Computed values

r2SCAN meta-GGA run on Cu2O3 [Fdd2], Pd substituting for Cu, 1 in 12 (remark: doubtful) finished: ΔE_sub = 0.68 eV